Computed values

He hopping between interstitial positions in rhodium silicide (RhSi) (Pnma) (via a kick-out step in which He replaces a lattice Si atom) was studied in PBEsol on rescaled r2SCAN geometries (remark: not checked against measurements), where its migration barrier for diffusion along [010] (without zero-point energy) equals 1.02 eV and its migration barrier for diffusion along [010] (with zero-point energy from r2SCAN) equals 0.97 eV.